[DFT-r2SCAN] Ge3N4 (P63/m), β-Si3N4-type structure, in shear on (0001) along [-12-10], other stresses relaxed (remark: this method missed its lab check): τ_ideal/G = 0.220